{"formula": "TiAuGa2", "sg": "P4/mmm", "xc": "HSE06", "heat of formation [eV/atom]": -0.43}
{"formula": "SrGeF6", "sg": "Fm-3m", "xc": "LDA", "remark": "doubtful: it includes the strain energy of another functional's geometry", "heat of formation [eV/atom]": -3.27}
{"formula": "NbMoSe3Te", "sg": "P3m1", "xc": "HSE06+D3(BJ)", "heat of formation [eV/atom]": -0.75}
{"formula": "AuInSn", "sg": "R-3m", "xc": "PBEsol", "heat of formation [eV/atom]": -0.21}
{"formula": "TaAgAl2", "sg": "P4/mmm", "xc": "PBEsol", "heat of formation [eV/atom]": -0.16}
{"formula": "ScTi2B4", "sg": "Immm", "xc": "HSE06", "heat of formation [eV/atom]": -0.90}
{"formula": "La2AgSn3", "sg": "Cm", "xc": "HSE06", "heat of formation [eV/atom]": -0.69}
{"formula": "LiMgPdSn-type VFeCoSi", "xc": "r2SCAN", "heat of formation [eV/atom]": -0.41}
{"formula": "Ag3HF2", "sg": "P-3m1", "xc": "PBEsol", "heat of formation [eV/atom]": -0.57}
{"formula": "iodine monochloride (ICl)", "sg": "P21/c", "xc": "MACE-MPA-0+D3(BJ) (machine-learned potential)", "heat of formation [eV/atom]": -0.55, "experiment": "formation enthalpy -8.44 kcal/mol (α, 298 K)"}
{"formula": "hR24-tungsten triboride", "sg": "R-3m", "xc": "r2SCAN", "heat of formation [eV/atom]": -0.31}
{"formula": "La2TlO4F", "sg": "C2/m", "xc": "r2SCAN", "heat of formation [eV/atom]": -2.87}
{"formula": "Sc2CdO4", "sg": "R3m", "xc": "r2SCAN+D3(BJ)-ATM", "heat of formation [eV/atom]": -3.02}
{"formula": "Cs2Pb2I2Cl3Br", "sg": "Amm2", "xc": "r2SCAN+SOC", "heat of formation [eV/atom]": -1.54}
{"formula": "TlMgYCl6", "sg": "P312", "xc": "LDA", "heat of formation [eV/atom]": -2.03}
{"formula": "B2Ga2Al3As7", "sg": "R3m", "xc": "PBEsol", "heat of formation [eV/atom]": -0.11}
{"formula": "LuTaN2", "sg": "P63/mmc", "xc": "LDA", "remark": "doubtful: it includes the strain energy of another functional's geometry", "heat of formation [eV/atom]": -1.91}
{"formula": "Co2CrTe4", "sg": "P-42m", "xc": "r2SCAN+rVV10", "remark": "not the ground state; doubtful", "heat of formation [eV/atom]": 0.07}
{"formula": "Fr5HCl4", "sg": "I4/m", "xc": "r2SCAN", "heat of formation [eV/atom]": -1.77}
{"formula": "LaCuGe2", "sg": "R-3m", "xc": "PBEsol", "heat of formation [eV/atom]": -0.53}
{"formula": "TaAu", "sg": "Cmme", "xc": "PBEsol", "heat of formation [eV/atom]": -0.12}
{"formula": "Au2AgPd3In2", "sg": "C222", "xc": "HSE06", "heat of formation [eV/atom]": -0.44}
{"formula": "LiCa2AlO4", "sg": "I-42m", "xc": "r2SCAN+D3(BJ)-ATM", "remark": "doubtful: it includes the strain energy of another functional's geometry", "heat of formation [eV/atom]": -2.93}
{"formula": "InGa5As6", "sg": "P-4m2", "xc": "PET-MAD-S 1.6 (machine-learned potential)", "heat of formation [eV/atom]": -0.42}
{"formula": "CaMgK2I6", "sg": "Pm", "xc": "r2SCAN+rVV10", "heat of formation [eV/atom]": -1.80}
{"formula": "K6Ag2IBr3", "sg": "C2", "xc": "PET-MAD-S 1.6 (machine-learned potential)", "heat of formation [eV/atom]": -1.26}
{"formula": "Ca4Mg4SeSTe6", "sg": "Pm", "xc": "optB86b-vdW", "remark": "doubtful: it includes the strain energy of another functional's geometry", "heat of formation [eV/atom]": -1.29}
{"formula": "Hg5Se4Te", "sg": "R3m", "xc": "PBEsol", "heat of formation [eV/atom]": -0.19}
{"formula": "Ba3Be3AsP2H3", "sg": "R3", "xc": "PBEsol", "heat of formation [eV/atom]": -0.73}
{"formula": "Sc3ZnO", "sg": "Pm-3m", "xc": "HSE06", "heat of formation [eV/atom]": -1.45}
{"formula": "TiCo4Ga", "sg": "F-43m", "xc": "LDA", "remark": "doubtful", "heat of formation [eV/atom]": -0.32}
{"formula": "Sn3Pb5", "sg": "P-43m", "xc": "PET-MAD-S 1.6 (machine-learned potential)", "heat of formation [eV/atom]": 0.14}